Simulation summary

We ran PET-OMAD-S (machine-learned potential) on TiTa (R-3m) and found that its volume is 17 Å^3/atom.
When WMoS4 (P-6m2) (-1.2% biaxial strain in the (0001) plane) is calculated with vdW-DF, the volume is 19 Å^3/atom.